Simulation summary

## Al3InN4 (Cm)
DFT (PBEsol) results
average distance d_avg from In to the 4 nearest atoms: 2.097 angstrom
average distance d_avg from Al to the 4 nearest atoms: 1.922 angstrom